{"compound": "Pd₇AuTe₂", "space_group": "I4/mmm, tetragonal", "method": "r2SCAN meta-GGA", "resistivity times mean free path along worst axis [×10⁻¹⁶ Ω m²]": 16.2}
{"compound": "Ba₃PtGe₃", "space_group": "C2/m, monoclinic", "method": "r2SCAN meta-GGA", "resistivity times mean free path along worst axis [×10⁻¹⁶ Ω m²]": 137}
{"compound": "Pd₇Bi₂Te₂", "space_group": "C2/m, monoclinic", "method": "r2SCAN meta-GGA", "resistivity times mean free path along worst axis [×10⁻¹⁶ Ω m²]": 28.1}
{"compound": "PdCu2Ga8", "space_group": "C2/m", "method": "r2SCAN meta-GGA", "resistivity times mean free path along worst axis [×10⁻¹⁶ Ω m²]": 13.1}
{"compound": "CaPdZnGa", "space_group": "R3m, rhombohedral", "method": "r2SCAN meta-GGA", "resistivity times mean free path along worst axis [×10⁻¹⁶ Ω m²]": 27.4}
{"compound": "Rh8Ir2Pt", "space_group": "C2/m", "method": "r2SCAN meta-GGA", "resistivity times mean free path along worst axis [×10⁻¹⁶ Ω m²]": 5.20}
{"compound": "VMnIr₂", "space_group": "Pmm2, orthorhombic", "method": "r2SCAN meta-GGA", "resistivity times mean free path along worst axis [×10⁻¹⁶ Ω m²]": 32.8}
{"compound": "CaNiGa₃", "space_group": "I4mm, tetragonal", "method": "r2SCAN meta-GGA", "resistivity times mean free path along worst axis [×10⁻¹⁶ Ω m²]": 12.2}
{"compound": "LaSc3Al4", "space_group": "Pmma", "method": "r2SCAN meta-GGA", "resistivity times mean free path along worst axis [×10⁻¹⁶ Ω m²]": 28.4}
{"compound": "Sc₃Ni₄P₄", "space_group": "Immm, orthorhombic", "method": "r2SCAN meta-GGA", "resistivity times mean free path along worst axis [×10⁻¹⁶ Ω m²]": 46.6}
{"compound": "AgAu₅Bi", "space_group": "P4/mmm, tetragonal", "method": "r2SCAN meta-GGA", "resistivity times mean free path along worst axis [×10⁻¹⁶ Ω m²]": 13.1}
{"compound": "SrHfTiIr₂", "space_group": "I4̄m2, tetragonal", "method": "r2SCAN meta-GGA", "resistivity times mean free path along worst axis [×10⁻¹⁶ Ω m²]": 26.3}
{"compound": "Ca₈Pd₂In", "space_group": "C2/m, monoclinic", "method": "r2SCAN meta-GGA", "resistivity times mean free path along worst axis [×10⁻¹⁶ Ω m²]": 33.6}
{"compound": "La₂RuGe", "space_group": "P2₁/m, monoclinic", "method": "r2SCAN meta-GGA", "resistivity times mean free path along worst axis [×10⁻¹⁶ Ω m²]": 33.2}
{"compound": "Nb₃Fe₂", "space_group": "P4/mmm, tetragonal", "method": "r2SCAN meta-GGA", "resistivity times mean free path along worst axis [×10⁻¹⁶ Ω m²]": 18.5, "spin polarisation of current [%]": -4}
{"compound": "BaSr3Ca2", "space_group": "Cmcm", "method": "r2SCAN meta-GGA", "resistivity times mean free path along worst axis [×10⁻¹⁶ Ω m²]": 67.2, "spin polarisation of current [%]": 41}